DFT-HSE06 run on Hg3Zn3Se4Te2 (space group Cm), +0.8% biaxial strain in the (100) plane finished: volume per atom = 28.4 Å³ per atom
DD-RSH-CAM run on scheelite O₄SrW (space group I4₁/a), uniaxially strained by +3% along [110] finished: computed Eg = 7.74 eV
DFT-PBEsol run on AsP₂S₆Tl (space group P2₁) finished: harmonic average of the effective mass of holes over crystal directions = 1.552 m₀
r2SCAN+SOC run on CsCl-type CoSi finished: magnetic moment per atom = 0.46 μ_B/atom
DFT-HSE06 run on Gd₃O₃Sb (space group C2/m), pressurized to 5 GPa (remark: not the ground state) finished: magnetic moment per atom = 3.00 μ_B/atom
r2SCAN+D3(BJ) run on CH₄N₂Se (space group Pmc2₁), pressurized to 1 GPa finished: volume per atom = 10.7 Å³ per atom
WC run on FeLa₃O₆ (space group Cmc2₁), collinear AFM, moments changing sign from one (001) plane to the next (remark: doubtful: it includes the strain energy of another functional's geometry) finished: ΔE relative to the FM-initialized calculation = -0.96 meV per Fe atom
DFT-HSE06 run on CsOsF6 (space group R-3m), -0.5% uniaxial strain along [1-100] finished: ⟨ε⊥⟩ = 0.171 %
PBEsol+D3(BJ) run on BaLaNO (space group R3m), -2.4% biaxial strain in the (0001) plane finished: computed Eg = 0.70 eV
r2SCAN+SOC run on FePd₄Sc₅ (space group P4/mmm) finished: density of states within about 0.2 eV of the Fermi energy = 0.477 states/eV per atom
AM05 run on O₈SiSn₃ (space group I4̄2m), at the lattice parameters of Zr₃SiO₈ finished: CBM effective mass = 0.17 m₀
DFT-HSE06 run on CuZn₇ (space group Fmmm) finished: computed Eg = 0.00 eV
DFT-r2SCAN run on Fe₂GaInMn₄ (space group Pmmm), at the lattice parameters of Mn₄Fe₂AlGa finished: density of states within about 0.2 eV of the Fermi energy = 0.580 states/eV per atom, spin polarization near the Fermi level = 47.14 %, maximum atom-resolved spin moment = 2.768 μB
DFT-r2SCAN run on CCoLa₂Mg (space group P4/mmm), pressurized to 6 GPa finished: cell parameter a = 5.327 Å, cell parameter along the c axis = 3.601 Å, ρ = 6.062 g/cm³, average distance from each atom to its closest neighbor = 2.429 Å, shortest Mg–neighbor distance in the first coordination shell = 3.215 Å, longest Mg bond length in the first coordination shell = 4.175 Å
PET-OMat-S (machine-learned potential) run on RuPd3Pt2Si3 (space group Amm2) (remark: without LO-TO splitting) finished: top zone-centre optical mode = 376 cm-1
PET-MAD-S 1.6 (machine-learned potential) run on Cu₄HgSn (space group C2/m) finished: volume per atom = 14.9 Å³ per atom
DFT-PBEsol run on cubic perovskite AgF₃Ni (space group Pm3̄m) finished: maximum atom-resolved spin moment = 1.489 μB
rVV10 run on HfS₈Sn₂V (space group P3m1), collinear AFM, moments changing sign from one (101̄0) plane to the next finished: magnetic moment per atom = 0.00 μ_B/atom
DFT-HSE06 run on LaMn₂NSi (space group Cmcm) finished: computed smallest valence-to-conduction band gap at the same k-point = 0.148 eV, maximum atom-resolved spin moment = 3.914 μB, optical transition energy (median) = 2.362 eV
DFT-PBEsol run on Mg₂N₄SnZr (space group P2/m) finished: CBM effective mass = 0.47 m₀
DFT (LDA) run on Fe3CoS6 (space group R-3) finished: magnetic moment per atom = 0.19 μ_B/atom
vdW-DF-C09 run on MoWB4 (space group R-3m), R-3m order with 0% unlike pairs (remark: doubtful: it includes the strain energy of another functional's geometry) finished: E_f = -0.46 eV/atom
GFN1-xTB (tight binding) run on 51R-CSi (space group R3m), +3.6% uniaxial deformation along [0001], cell otherwise fixed finished: computed smallest valence-to-conduction band gap at the same k-point = 2.988 eV; vs lab value: unstrained CSi (cubic, F-43m): smallest direct gap = 6.0 eV (300 K)
mBEEF run on Al₄As₄InN (space group Imm2), at the lattice parameters of GaAl₄NAs₄ finished: computed Eg = 0.85 eV